In₅N₂PAs₂ (Cm) by r2SCAN -> d_avg (In site to first-shell neighbours) 2.348 Å
In₃AlN₂As₂ (Cm) by PBEsol -> d_avg (In site to first-shell neighbours) 2.335 Å